Calculated properties

Q: What does r2SCAN+rVV10 give for melt-quenched amorphous Te-Sb-Ge (33 at.% Sb and 13 at.% Ge, balance Te) (remark: a learned potential made the glass)?
A: The gravimetric density is 5.818 g/cc, the Young's modulus E is 22.825 GPa, the average coordination number Z is 2.783, the average bond length is 2.857 Å and the energy of formation is 0.024 eV per atom.